Calculations on CoZr<sub>16</sub>Si<sub>7</sub> (space group I422, No. 97) with r2SCAN yield a rigidity modulus of 80 GPa and a Young's modulus E of 198 GPa.